DFT results

r2SCAN predicts that brittle cleavage parallel to the (100) crystallographic plane of Ge [Fd-3m, No. 227] (fracture between adjacent planes of atoms initially 1.42 Å apart) has a traction (at a rigid opening of 1.4 Å) of 13.4 GPa, a traction (at a rigid opening of 1.9 Å) of 6.80 GPa, a traction (at a rigid opening of 2.6 Å) of 2.52 GPa and a traction (at a rigid opening of 3.6 Å) of 0.58 GPa. LAK on r2SCAN geometries predicts that an O atom (bonded to 2 In and 1 Ga at 1.89 to 2.16 Å) in amorphous In-Ga-Zn oxide (In:Ga:Zn = 1:4:1) (defect-free, quenched sample 4) (remark: such values missed their lab check; a learned potential made the glass) has a quadrupole coupling C_Q of ¹⁷O of 4.68 MHz. HSE06 gives Mo on Al's site in wurtzite AlN [P63mc] (charge 0, spin 1/2, about Cs symmetry, nucleus: N with 3 Al at 1.87 to 1.89 Å and 1 Mo at 1.98 Å, 1.98 Å from the atom with the most spin, mean of 2 alike) (remark: the ground state is unsure; the sign means little, as η is near 1) a quadrupole coupling eQVzz/h of ¹⁴N of -0.46 MHz and a field-gradient asymmetry η of 0.95. r2SCAN predicts that a Zn atom (neighbours O at 1.92, 2.00 and 2.06 Å; H at 1.64 Å; nearest metal Zn at 2.98 Å; 1.64 Å from the defect) at an O vacancy holding one H (charge -1; as H on metal; the missing O was bonded to 2 In and 2 Zn; nearest metals In at 1.7 Å, In at 2.1 Å, Zn at 2.3 Å, Zn at 2.3 Å and In at 3.2 Å) in a-InGaZnO (In:Ga:Zn = 4:2:3) (remark: not checked against measurements; a learned potential made the glass; metals trap two of the electrons, and in HSE06 such forms are almost never as stable as charge +1; without the cell's charged background, about 0.2 eV higher per unit of positive charge; with the core hole its sign may differ) has an initial-state Zn 1s binding-energy shift (relative to its element's mean in the defect-free film) of 0.36 eV and an initial-state Zn 1s binding-energy shift (relative to the same atom without the defect) of 0.05 eV. PBEsol gives the band of the antisymmetric C-H stretch of CH3 bonded to O (4 modes per cell) at the reacting site after the step O-Hf(OMe)3* + H2S → O-Hf(OMe)2(SH)* + MeOH (earlier: Hf(OMe)4 monomer binds at O-H and loses OMe as MeOH) on (101)-oriented alpha-cristobalite SiO2 with 4.9 Q3 Si-OH surface sites per nm² (supercell cross-section 1.6 nm²) (remark: not checked against measurements; the product may have lower forms; rough, from few k-points) an infrared intensity (per cell, summed over both in-plane directions) of 59 km/mol. optB88-vdW//rev-vdW-DF2 gives Al(CH3)2Cl* ⟶ Al(CH3)Cl* + CH3* on Al/Rh-terminated RhAl(110) with a prior CH3 areal density of 7.9 per nm² (cell cross-section 1.01 nm^2) (remark: the same calculation in rev-vdW-DF2 missed its lab check on clean surfaces' barriers; it binds differently on the clean surface) an energy of the transition state less that on the clean surface, both relative to the gas of 3.64 eV. harmonic transition-state theory on r2SCAN+rVV10//rev-vdW-DF2 predicts that the step Ir(cyclo-C(CHCH3)CHCHCHCH)* → Ir* + cyclo-C(CHCH3)CHCHCHCH* on Ir(111) + 3.9 N/nm² (cell cross-section 1.03 nm^2) (remark: the same calculation in rev-vdW-DF2 missed its lab check on clean surfaces' barriers; DFT didn't follow the whole path) has a log10 of the forward rate constant in s⁻¹ (200 °C) of -14.0, a log10 of the forward rate constant in s⁻¹ (300 °C) of -9.3, a log10 of the forward rate constant in s⁻¹ (400 °C) of -6.0 and a log10 of the backward rate constant in s⁻¹ (300 °C, per site at unit coverages) of -4.9. ωB97M-V//ωB97X-D3(BJ) predicts that the gas-phase dissociation SiMe3(SMe)⁺ → SiMe3 + SMe⁺ (rearranged) (remark: not checked against measurements) has a dissociation energy at 0 K of 3.45 eV. PBEsol on r2SCAN geometries predicts that Ag on Si's site in RuSi [Pm-3m] (rich limits set by the pure elements or spontaneous vacancies, ignoring other compounds) (remark: not checked against measurements; may not be converged with the cell's size) has a solution energy (Ru-rich, Ag from bulk Ag) of 1.48 eV and a solution energy (Si-rich, Ag from bulk Ag) of 2.40 eV. r2SCAN molecular dynamics gives the P knock-on in In1 P1 [F-43m, No. 216] (PKA coordinated by 4 In, 144-atom supercell, 0 K, recoil direction [0.17 -1 0.01], 48° from the direction to a bonded neighbor, impact parameter 1.7 Å with the In atom 4.6 Å ahead, single trajectory, PKA energy 15.7 eV) a kinetic energy of the struck atom (at 3.42 fs) of 15.13 eV, a kinetic energy of the struck atom (at 5.76 fs) of 14.17 eV, a kinetic energy of the struck atom (at 8.18 fs) of 12.87 eV, a kinetic energy of the struck atom (at 12.06 fs) of 10.77 eV, a kinetic energy of the struck atom (at 17.77 fs) of 9.05 eV and a kinetic energy of the struck atom (at 25.39 fs) of 8.43 eV. harmonic transition-state theory on rev-vdW-DF2 gives the reaction NiCp(NO)* → Ni(Cp)* + NO* on Ni/Si-terminated NiSi(111) precovered with 5.2 Cl per nm² (cell cross-section 1.16 nm^2) (remark: this method missed its lab check on clean surfaces' barriers; the layer rearranges into a higher form than its reference, and a lower one may exist; the search may have missed a lower arrangement of the layer; may be too fast, as any rise to the separated fragments isn't counted) a log10 of the forward rate constant in s⁻¹ (200 °C) of 6.1, a log10 of the forward rate constant in s⁻¹ (300 °C) of 7.2, a log10 of the forward rate constant in s⁻¹ (400 °C) of 8.0 and a log10 of the reaction probability per collision from the gas (300 °C, if the layer doesn't block it) of 0.0. HSE06 ΔSCF on r2SCAN+rVV10 geometries gives a Cl atom (bonded to 2 In of the surface) of reacted SiHCl3 (split into Cl2HSi (on O) and Cl (on In)) on bare bixbyite In2O3(111) (coverage 0.56 per nm²) (remark: its lab check passed, but had no case like this; other products may be lower) a core-level Cl 2p3/2 binding energy (from the vacuum level of the adsorbate-free surface, calibrated to one measured line) of 203.33 eV. r2SCAN+rVV10 predicts that the reaction Al* + 3 F* + 2 CH3CN(g) → AlF3(CH3CN)2(g) at the added Al atom (originally bonded to 5 F) on α-AlF3(01-12) with one added AlF3 unit (1.92 nm² cell) (remark: not checked against measurements) has an overall reaction energy per atom removed of 1.55 eV. PBEsol ΔSCF on r2SCAN geometries gives S on O's site next to interstitial H in monoclinic HfO2 [P21/c] (charge +3, on the O site with 3 Hf at 2.04 to 2.14 Å, atom: Hf with 6 O at 2.02 to 2.30 Å and 1 S at 2.50 Å, 2.3 Å from the defect) (remark: such values missed their lab check, which had only other elements; the frozen core may make Hf's shifts 10 to 20% too large) a core-level Hf 4f binding-energy shift (relative to the perfect crystal) of 0.59 eV. B3LYP-D4/C-PCM predicts that the second transition state for Si-N bond cleavage in the silicon nitride cluster model Si(OH)3-NH2 by H3PO4 in water (no further explicit waters, etchant at 1 mol/L, associative path; at this point: Si-N breaks) has a Si-N distance (bond to the leaving group) of 3.040 Å and a magnitude of the imaginary frequency of 141 cm-1. HSE06 on r2SCAN geometries gives an extra Ag atom in amorphous Zn2SiO4 (charge +2, Fermi level at mid-gap, mean over cells' lowest sites) (remark: not checked against measurements; a learned potential made the glass) a solution energy (against a free Ag atom) of -0.49 eV. r2SCAN gives a Zn atom (bonded to 4 O; 2.98 Å from the defect) at interstitial H (charge -1; as H on metal; nearest metals Ga at 1.6 Å, Zn at 2.1 Å, Ga at 2.9 Å, Zn at 3.0 Å and Zn at 3.3 Å) in a-GaZnO (Ga:Zn = 1:1) (remark: such values missed their lab check; a learned potential made the glass; usually not the lowest form at this charge) a quadrupole coupling C_Q of ⁶⁷Zn of 16.5 MHz and a field-gradient asymmetry η of 0.11. HSE06 gives a missing aluminum atom near the interface of Al0.25Ga0.75N coherently grown on GaN(0001) (in Al0.25Ga0.75N, 3.5 Å from interface 2 (GaN (000-1), N face, against Al0.25Ga0.75N), 4 N neighbours) (remark: one site in one model; this method missed its lab check) an isotropic N-14 hyperfine coupling of the atom with the most spin (charge state -2) of 38.1 MHz. HSE06 ΔSCF on r2SCAN+rVV10 geometries gives a C atom (bonded to 2 C and 2 Co) of intact adsorbed dicobalt hexacarbonyl tert-butylacetylene on bare m-ZrO2(-111) surface (adsorbed at a surface density of 0.75 × 10¹⁴ per cm²) (remark: not checked against measurements; at best metastable, as a reacted form is lower; less sure, as electrons probably drifted into a level that the hole pulls down) a core-level C 1s binding-energy shift (relative to C bonded to 2 C and 2 Co in gaseous CCTBA) of -1.28 eV. LAK on r2SCAN geometries predicts that an O atom (bonded to 3 In and 1 Zn; 3.84 Å from the defect) at interstitial H (charge -1; as a hydroxyl; nearest metals Zn at 2.5 Å, Zn at 2.6 Å, Zn at 2.6 Å, In at 2.7 Å and In at 2.8 Å) in a-InZnO (In:Zn = 2:1) (remark: such values missed their lab check; a learned potential made the glass; it may ionize in a larger cell; metals trap two of the electrons, and in HSE06 such forms are almost never as stable as charge +1) has a quadrupole coupling C_Q of ¹⁷O of -1.68 MHz. transition-state theory on rev-vdW-DF2//r2SCAN+rVV10 predicts that the etch step (*C)2Si(OH)2 + H2O(g) + H2O(g) → (*C)Si(OH)3 + *CH + H2O(g) (H2O breaking the Si-C back bond, with a second H2O as the proton's relay; once the site has reacted with 1 H2O) on 4H-SiC(0001):H (1 H per top Si) (supercell cross-section 0.98 nm²) (remark: r2SCAN+rVV10 missed its lab check on barriers; a higher saddle may lie on the way; on the hexagonally stacked one of this polytype's two terraces) has a log10 of the rate constant of crossing the barrier in s⁻¹ (from the adsorbed state, 25 °C) of -36.9, a log10 of the rate constant of crossing the barrier in s⁻¹ (from the adsorbed state, 250 °C) of -16.7 and a log10 of the rate constant of crossing the barrier in s⁻¹ (from the adsorbed state, 600 °C) of -6.0. r2SCAN ΔSCF on r2SCAN+rVV10 geometries gives a surface Zn atom (bonded to 4 O; 1.3 Å below the adsorbate-free surface's top heavy atom; one of 2 alike) beside intact adsorbed H2O on hydroxylated wurtzite ZnO(0001), with 5.6 bridging OH per nm² (coverage 0.92 per nm²) (remark: the slab has an unscreened polarization field; the slab's own field lowers the top's lines by roughly 0.2 eV against the substrate's; its calibration, in a metal, may not carry over; a bond of the surface opens) a core-level Zn 2p3/2 binding energy (from the vacuum level of the adsorbate-free surface, calibrated to one measured line) of 1024.50 eV. r2SCAN predicts that ZnTe (F-43m) with As on 6.25% of the Te sites (1.1×10²¹ cm⁻³) (periodic array of neutral dopants, at the undoped r2SCAN+rVV10 lattice, no spin-orbit coupling) (remark: not checked against measurements) has a band velocity relative to the undoped band's (corrected for the array's band folding, at the Fermi surface) of 1, a spectral weight kept by the unfolded band (at the Fermi surface) of 87 %, a share of the band on As (at the Fermi surface) of 8.8 % and a share of the band on the replaced atom before doping (at the Fermi surface) of 5.2 %. harmonic transition-state theory on rev-vdW-DF2 predicts that the reaction CH* → C* + H* on Al/Cu-terminated η2-CuAl(001) (axes b < c < a) (remark: this method missed its lab check on barriers) has a log10 of the forward rate constant in s⁻¹ (200 °C) of -5.7, a log10 of the forward rate constant in s⁻¹ (300 °C) of -2.4, a log10 of the forward rate constant in s⁻¹ (400 °C) of 0.0 and a log10 of the backward rate constant in s⁻¹ (300 °C, per site at unit coverages) of 3.8.